First-principles data

[r2SCAN] LaGaGe (I4₁md, #109), element: H: computed energy gap Eg of the hydrogen-filled host = 0.00 eV